| Crystal | Space group | Case | Theory | Remark | Ionization potential [eV] |
|---|---|---|---|---|---|
| SrHOCl | P63mc | (11-20) surface, 10.3 Å film | PBEsol | - | 5.86 |
| HfNH(110) surface | F-43m, no. 216 | 10.4 Å film | sX-LDA | - | 5.13 |
| Mo3S2Se3Te | Cm | sheet, 1 layer | r2SCAN+D3(BJ) | doubtful | 5.21 |
| BeGeN2 | Pna21 | (010) surface, 5.9 Å film | HSE06 | - | 6.84 |